Compound  Symmetry  Method  Result
SrPdP  Pmc2₁  DFT (r2SCAN)  mean Bader basin volume (Sr) 18.6 Å³; mean Bader basin volume (Pd) 23.2 Å³; mean Bader basin volume (P) 24.1 Å³
In2Se  Cmcm  r2SCAN+rVV10  mean Bader basin volume (In) 24.6 Å³; mean Bader basin volume (Se) 29.5 Å³
La3CuGa10  Pmmm  DFT (r2SCAN)  mean Bader basin volume (La) 23.7 Å³; mean Bader basin volume (Cu) 14.7 Å³; mean Bader basin volume (Ga) 20.5 Å³
Sc₂IrGa  P4/mmm  DFT (r2SCAN)  mean Bader basin volume (Sc) 10.6 Å³; mean Bader basin volume (Ir) 26.0 Å³; mean Bader basin volume (Ga) 23.3 Å³
SrGdAuTe₃  Cmcm  r2SCAN+rVV10  mean Bader basin volume (Sr) 20.4 Å³; mean Bader basin volume (Gd) 18.4 Å³; mean Bader basin volume (Au) 25.9 Å³; mean Bader basin volume (Te) 39.3 Å³
MnPd₅Pt₂  Pbam  DFT (r2SCAN)  mean Bader basin volume (Mn) 10.2 Å³; mean Bader basin volume (Pd) 14.8 Å³; mean Bader basin volume (Pt) 17.5 Å³
Ca₂AgTaO₆  P2₁/m  DFT (r2SCAN)  mean Bader basin volume (Ag) 15.1 Å³; mean Bader basin volume (Ca) 11.9 Å³; mean Bader basin volume (Ta) 8.9 Å³; mean Bader basin volume (O) 13.5 Å³
Ba2Pt4ZnIn3  P-4m2  DFT (r2SCAN)  mean Bader basin volume (Ba) 25.7 Å³; mean Bader basin volume (Pt) 27.7 Å³; mean Bader basin volume (Zn) 16.4 Å³; mean Bader basin volume (In) 19.6 Å³
SbBO₃  C2/c  r2SCAN+rVV10  mean Bader basin volume (Sb) 19.8 Å³; mean Bader basin volume (B) 1.6 Å³; mean Bader basin volume (O) 15.6 Å³
Cd₇ZnTe₈  F4̄3m  r2SCAN+rVV10  mean Bader basin volume (Cd) 24.4 Å³; mean Bader basin volume (Zn) 17.7 Å³; mean Bader basin volume (Te) 43.9 Å³
CaHf(AsO₄)₂  I4̄m2  DFT (r2SCAN)  mean Bader basin volume (Ca) 10.3 Å³; mean Bader basin volume (Hf) 9.9 Å³; mean Bader basin volume (As) 7.6 Å³; mean Bader basin volume (O) 13.9 Å³
C₁₅H₇N₃S₂  P2₁/m  r2SCAN+rVV10  mean Bader basin volume (C) 10.6 Å³; mean Bader basin volume (H) 6.8 Å³; mean Bader basin volume (N) 22.4 Å³; mean Bader basin volume (S) 22.8 Å³
La6AgZn3  P21/m  DFT (r2SCAN)  mean Bader basin volume (La) 27.6 Å³; mean Bader basin volume (Ag) 32.4 Å³; mean Bader basin volume (Zn) 27.8 Å³
YPS₄  P1̄  r2SCAN+rVV10  mean Bader basin volume (Y) 14.6 Å³; mean Bader basin volume (P) 9.9 Å³; mean Bader basin volume (S) 29.2 Å³
Hf₂RuIr  P4/mmm  DFT (r2SCAN)  mean Bader basin volume (Hf) 12.6 Å³; mean Bader basin volume (Ru) 20.8 Å³; mean Bader basin volume (Ir) 22.5 Å³
Hf₅Fe₄Ir  P4/mmm  DFT (r2SCAN)  mean Bader basin volume (Hf) 13.7 Å³; mean Bader basin volume (Fe) 17.1 Å³; mean Bader basin volume (Ir) 22.2 Å³